DFT results

We ran r²SCAN on SrBeSi in P6₃/mmc, no. 194 and found that its shear modulus is 50 GPa and its Young's modulus is 117 GPa.